1. fluorine-on-oxygen substitutional defect in InGaZnO₄ (amorphous), O site originally coordinated by Zn (1.97 Å) and three In (2.06, 2.20 and 2.21 Å): r2SCAN meta-GGA (remark: a learned potential made the glass; not checked against measurements; one site in one model) Fermi level, counted upwards from the conduction band minimum, at which the ion takes two electrons and parts into a neutral O vacancy and a distant ion (charge +1) 0.24 eV
2. nitrogen out-diffusion at the Si-terminated C49-TiSi₂(021) surface, axes a < c < b, the most weakly bound atom of an adsorbed layer of 4.9 N atoms/nm² (4 per cell), with the others left on the surface, from its most stable site 2.37 to 4.73 Å deep to that up to 2.37 Å deep: rev-vdW-DF2 (remark: not checked against measurements; the real surface would probably be partly covered by its own adatoms; a lower minimum on the inner side makes the barrier from there higher) overall activation energy (no ZPE) 1.46 eV, ZPE(TS) − ZPE(IS) -0.04 eV, rate prefactor ν at 300 °C 9.3e+12 s⁻¹